the Cu4 Pd5 W1 (110) surface (P4/mmm) (slab thickness = 3.9 Å) was studied in HISS, where its calculated energy gap equals 0.0 eV.
The (010) surface of Y2Hf2N3 (C2/m) (6.7 Å film) was studied in HISS, where its calculated energy gap equals 0.0 eV.
Within HISS, Bi1 O8 Sb1 Sc2 (Cmmm) is found to have a calculated energy gap of 3.0 eV.
Fe6PtPdNi2 (P4mm) was studied in r2SCAN, where its calculated energy gap equals 0.0 eV.
Within HISS, the Ag4 Ba3 Sn2 (010) surface (C2/m) (slab thickness = 7.2 Å) is found to have a calculated energy gap of 0.0 eV.
the Ba3 Ga2 (110) surface (C2/c) (slab thickness = 12.3 Å) was studied in PBEsol, where its calculated energy gap equals 0.0 eV.
The (110) surface of Cs2TaBr6 (Fm-3m) (11.3 Å film) was studied in HSE06, where its calculated energy gap equals 0.0 eV.
the Au1 Fe2 Pd8 (100) surface (C2/m) (slab thickness = 13.2 Å) was studied in HSE12, where its calculated energy gap equals 0.0 eV.